| Formula | Method | Remark | Result |
|---|---|---|---|
| GeSiS glass (atomic ratio Ge:Si:S = 50:20:30) | r2SCAN+rVV10 | a learned potential made the glass; this method failed its lab check; its conductivities tend to be low | vibrational thermal conductivity at 100 K in the Allen–Feldman model 0.251 W m-1 K-1; vibrational thermal conductivity at 150 K in the Allen–Feldman model 0.284 W m-1 K-1; vibrational thermal conductivity at 200 K in the Allen–Feldman model 0.298 W m-1 K-1; vibrational thermal conductivity at 250 K in the Allen–Feldman model 0.306 W m-1 K-1; vibrational thermal conductivity at 400 K in the Allen–Feldman model 0.315 W m-1 K-1; vibrational thermal conductivity at 500 K in the Allen–Feldman model 0.317 W m-1 K-1 |
| ZnSnInWOx glass (Zn:Sn:In:W = 46:23:17:14) | r2SCAN+rVV10 | a learned potential made the glass; this method failed its lab check; its conductivities tend to be low | vibrational thermal conductivity at 600 K in the Allen–Feldman model 0.800 W m-1 K-1 |
| Si–Te–Se glass (48 at.% Si, 23 at.% Te and 29 at.% Se) | r2SCAN+rVV10 | a learned potential made the glass; this method failed its lab check; its conductivities tend to be low | vibrational thermal conductivity at 600 K in the Allen–Feldman model 0.167 W m-1 K-1 |
| Hf-La-O-N glass (cation ratio Hf:La = 62:38, N/(N+O) = 0.47) | r2SCAN+rVV10 | a learned potential made the glass; this method failed its lab check; its conductivities tend to be low | vibrational thermal conductivity at 600 K in the Allen–Feldman model 0.834 W m-1 K-1 |
| Ge–Te–Se glass (47 at.% Ge, 23 at.% Te and 30 at.% Se) | r2SCAN+rVV10 | a learned potential made the glass; this method failed its lab check; its conductivities tend to be low | vibrational thermal conductivity at 100 K in the Allen–Feldman model 0.163 W m-1 K-1; vibrational thermal conductivity at 150 K in the Allen–Feldman model 0.173 W m-1 K-1; vibrational thermal conductivity at 200 K in the Allen–Feldman model 0.177 W m-1 K-1; vibrational thermal conductivity at 250 K in the Allen–Feldman model 0.179 W m-1 K-1; vibrational thermal conductivity at 400 K in the Allen–Feldman model 0.181 W m-1 K-1; vibrational thermal conductivity at 500 K in the Allen–Feldman model 0.182 W m-1 K-1 |
| PbGeBiNbOx glass (Pb:Ge:Bi:Nb = 42:25:21:12) | r2SCAN+rVV10 | a learned potential made the glass; this method failed its lab check; its conductivities tend to be low | vibrational thermal conductivity at 600 K in the Allen–Feldman model 0.465 W m-1 K-1 |
| SbTe glass (atomic ratio Sb:Te = 20:80) | r2SCAN+rVV10 | a learned potential made the glass; this method failed its lab check; its conductivities tend to be low | vibrational thermal conductivity at 100 K in the Allen–Feldman model 0.153 W m-1 K-1; vibrational thermal conductivity at 150 K in the Allen–Feldman model 0.158 W m-1 K-1; vibrational thermal conductivity at 200 K in the Allen–Feldman model 0.161 W m-1 K-1; vibrational thermal conductivity at 250 K in the Allen–Feldman model 0.162 W m-1 K-1; vibrational thermal conductivity at 400 K in the Allen–Feldman model 0.163 W m-1 K-1; vibrational thermal conductivity at 500 K in the Allen–Feldman model 0.163 W m-1 K-1 |
| Si-Zr-O-N glass (cation ratio Si:Zr = 95:5, N/(N+O) = 0.59) | r2SCAN+rVV10 | a learned potential made the glass; this method failed its lab check; its conductivities tend to be low | vibrational thermal conductivity at 600 K in the Allen–Feldman model 1.40 W m-1 K-1 |
| HfAlZrOx glass (Hf:Al:Zr = 52:32:16) | r2SCAN+rVV10 | a learned potential made the glass; this method failed its lab check; its conductivities tend to be low | vibrational thermal conductivity at 600 K in the Allen–Feldman model 1.04 W m-1 K-1 |
| SnZnInGaOx glass (Sn:Zn:In:Ga = 51:18:17:14) | r2SCAN+rVV10 | a learned potential made the glass; this method failed its lab check; its conductivities tend to be low | vibrational thermal conductivity at 100 K in the Allen–Feldman model 0.443 W m-1 K-1; vibrational thermal conductivity at 150 K in the Allen–Feldman model 0.590 W m-1 K-1; vibrational thermal conductivity at 200 K in the Allen–Feldman model 0.692 W m-1 K-1; vibrational thermal conductivity at 250 K in the Allen–Feldman model 0.763 W m-1 K-1; vibrational thermal conductivity at 400 K in the Allen–Feldman model 0.875 W m-1 K-1; vibrational thermal conductivity at 500 K in the Allen–Feldman model 0.909 W m-1 K-1 |
| NbBiLaZnOx glass (Nb:Bi:La:Zn = 47:24:15:14) | r2SCAN+rVV10 | a learned potential made the glass; this method failed its lab check; its conductivities tend to be low | vibrational thermal conductivity at 600 K in the Allen–Feldman model 0.796 W m-1 K-1 |
| Al-Si-O-N glass (cation ratio Al:Si = 70:30, N/(N+O) = 0.32) | r2SCAN+rVV10 | a learned potential made the glass; this method failed its lab check; its conductivities tend to be low | vibrational thermal conductivity at 100 K in the Allen–Feldman model 0.539 W m-1 K-1; vibrational thermal conductivity at 150 K in the Allen–Feldman model 0.857 W m-1 K-1; vibrational thermal conductivity at 200 K in the Allen–Feldman model 1.10 W m-1 K-1; vibrational thermal conductivity at 250 K in the Allen–Feldman model 1.28 W m-1 K-1; vibrational thermal conductivity at 400 K in the Allen–Feldman model 1.59 W m-1 K-1; vibrational thermal conductivity at 500 K in the Allen–Feldman model 1.69 W m-1 K-1 |